Calculated properties

SiCl3CH3(ads) → CH3(ads) + SiCl3(ads) on NbSi2(10-12) with Si termination by RPBE//rev-vdW-DF2 (remark: a lower path, on which other bonds change too, may exist; only an estimate, as no saddle converged; the reactant is unbound in this method, so this means little) → intrinsic activation energy of the surface step, from the adsorbed reactant 2.00 eV
reaction Al(C2H5)2(MeCp)* → Al(C2H5)(MeCp)* + C2H5* on Al/Sc-terminated Al3Sc(111) by RPBE//rev-vdW-DF2 → intrinsic activation energy of the surface step, from the adsorbed reactant 0.60 eV, transition-state energy referenced to the vapor-phase reactant 0.68 eV
loss of one H atom from adsorbed CH2CH to the Hf/N-terminated HfN(100) surface, leaving C2H2* and H* by rev-vdW-DF2 (remark: this method missed its lab check; the program warned about an electronic state) → intrinsic activation energy of the surface step, from the adsorbed reactant 1.02 eV
surface reaction OCHNCHC(O)O_ads → OCHNCHCO_ads + O_ads on single-crystal Cu(111) by optB88-vdW//rev-vdW-DF2 (remark: the same calculation in rev-vdW-DF2 missed its lab check) → intrinsic activation energy of the surface step, from the adsorbed reactant 0.88 eV